DFT results

A sheet of Sb2SeTe2 (C2/m) (1 layer) was studied in rev-vdW-DF2, where its harmonic mean of the directional hole effective masses equals 0.236 m_e. Within optPBE-vdW, Pb3S2Se (Immm, No. 71) (remark: doubtful) is found to have a harmonic mean of the directional hole effective masses of 0.138 m_e. Within r2SCAN+rVV10, PdSiS3 (C2/m) is found to have a harmonic mean of the directional hole effective masses of 1.452 m_e and a median photon energy hν for optical transitions of 5.088 eV. Within GLLB-SC, an isolated sheet of Ga4TeSeS2 is found to have a harmonic mean of the directional hole effective masses of 0.235 m_e. Zr4TiSn3O16 (Pmm2) was studied in DFT-r2SCAN, where its harmonic mean of the directional hole effective masses equals 2.147 m_e. Within DFT-PBEsol, Ra2TeF2 (I4/mmm, No. 139) (remark: doubtful) is found to have a harmonic mean of the directional hole effective masses of 0.590 m_e. Within SOGGA, a sheet of UO2F2 (R-3m) (1 layer) is found to have a harmonic mean of the directional hole effective masses of 4.107 m_e. Within HSE06+D3(BJ), an isolated sheet of Ca2HgBr6 (C2/m, No. 12) (4L) (remark: doubtful) is found to have a harmonic mean of the directional hole effective masses of 0.916 m_e. Within DFT-r2SCAN, BaSrS12 (C2) is found to have a harmonic mean of the directional hole effective masses of 1.007 m_e and an E_mix (ref. BaS6 and SrS6, both C2/c) of 1.228 meV/atom. Within r2SCAN+rVV10, TiMnIrSn (F-43m, No. 216) is found to have a harmonic mean of the directional hole effective masses of 0.359 m_e. Within LAK, an isolated sheet of hafnium molybdate (HfMo2O8) (P-3m1, No. 164) (2L) is found to have a harmonic mean of the directional hole effective masses of 4.790 m_e. Ba7SrS8 (P-6m2, No. 187) was studied in DFT (LDA), where its harmonic mean of the directional hole effective masses equals 0.434 m_e.